DFT results

We ran r²SCAN on Pd3Ag7 (C2/m) and found that its 4d orbital population per Pd atom (occupied states) is 9.6, its DOS-weighted average of E − EF over occupied Pd 4d states is -2.03 eV, its 4d orbital population per Ag atom (occupied states) is 9.9 and its DOS-weighted average of E − EF over occupied Ag 4d states is -4.49 eV.

We ran r²SCAN on Nb2VSb (Ama2) and found that its 4d orbital population per Nb atom (occupied states) is 4.5, its DOS-weighted average of E − EF over occupied Nb 4d states is -1.99 eV, its 3d orbital population per V atom (occupied states) is 4.0, its DOS-weighted average of E − EF over occupied V 3d states is -1.31 eV, its 5s orbital population per Sb atom (occupied states) is 1.4 and its DOS-weighted average of E − EF over occupied Sb 5s states is -10.69 eV.

We ran r²SCAN on Cr4FeNiS8 (F-43m, No. 216) and found that its 3p orbital population per S atom (occupied states) is 4.7 and its DOS-weighted average of E − EF over occupied S 3p states is -3.74 eV.

When VSnMg2O6 (P1, No. 1) is calculated with r2SCAN+U, the 2p orbital population per O atom (occupied states) is 5.2 and the barycentre of the filled part of the O 2p band referenced to the valence band edge Ev is -3.41 eV.

When rock salt GeSe is calculated with r²SCAN, the 4s orbital population per Ge atom (occupied states) is 1.9, the DOS-weighted average of E − EF over occupied Ge 4s states is -7.79 eV, the 4p orbital population per Ge atom (occupied states) is 1.9, the 4p orbital population per Se atom (occupied states) is 4.3 and the DOS-weighted average of E − EF over occupied Se 4p states is -3.96 eV.

We ran r²SCAN on Mo4Zr (I4/m, No. 87) and found that its 4d orbital population per Zr atom (occupied states) is 3.1, its DOS-weighted average of E − EF over occupied Zr 4d states is -2.09 eV, its 4d orbital population per Mo atom (occupied states) is 5.2 and its DOS-weighted average of E − EF over occupied Mo 4d states is -2.37 eV.

When Os4Pr3Ge13 (Pm-3n, No. 223) is calculated with r²SCAN, the 4p orbital population per Ge atom (occupied states) is 2.6 and the DOS-weighted average of E − EF over occupied Ge 4p states is -3.38 eV.

When Fe2Na4K2O5 (P4_2/mnm, No. 136) is calculated with r2SCAN+U, the 3p orbital population per K atom (occupied states) is 6.0, the barycentre of the filled part of the K 3p band referenced to the valence band edge Ev is -14.01 eV, the 3d orbital population per Fe atom (occupied states) is 6.1, the barycentre of the filled part of the Fe 3d band referenced to the valence band edge Ev is -3.21 eV, the 2p orbital population per O atom (occupied states) is 5.3 and the barycentre of the filled part of the O 2p band referenced to the valence band edge Ev is -2.14 eV.

We ran r²SCAN on SnBa3O4 (Pmn2_1, No. 31) and found that its 2p orbital population per O atom (occupied states) is 5.2 and its barycentre of the filled part of the O 2p band referenced to the valence band edge Ev is -2.33 eV.

When Pt2La2Sb (P4/mbm, No. 127) is calculated with r²SCAN, the 5d orbital population per La atom (occupied states) is 2.1, the DOS-weighted average of E − EF over occupied La 5d states is -2.96 eV, the 4f orbital population per La atom (occupied states) is 0.2, the DOS-weighted average of E − EF over occupied La 4f states is -2.15 eV, the 5d orbital population per Pt atom (occupied states) is 9.0 and the DOS-weighted average of E − EF over occupied Pt 5d states is -3.27 eV.

When NpAgCsBr5 (C2/c, No. 15) is calculated with r2SCAN+U, the 5p orbital population per Cs atom (occupied states) is 6.0, the barycentre of the filled part of the Cs 5p band referenced to the valence band edge Ev is -7.74 eV, the 4d orbital population per Ag atom (occupied states) is 9.9, the barycentre of the filled part of the Ag 4d band referenced to the valence band edge Ev is -2.42 eV, the 6d orbital population per Np atom (occupied states) is 1.7 and the 5f orbital population per Np atom (occupied states) is 4.2.

When BiScSe3 (P21/m) is calculated with r2SCAN+rVV10, the 6s orbital population per Bi atom (occupied states) is 2.0, the barycentre of the filled part of the Bi 6s band referenced to the valence band edge Ev is -10.33 eV, the 6p orbital population per Bi atom (occupied states) is 2.3, the 3d orbital population per Sc atom (occupied states) is 1.6, the 4p orbital population per Se atom (occupied states) is 4.6 and the barycentre of the filled part of the Se 4p band referenced to the valence band edge Ev is -2.29 eV.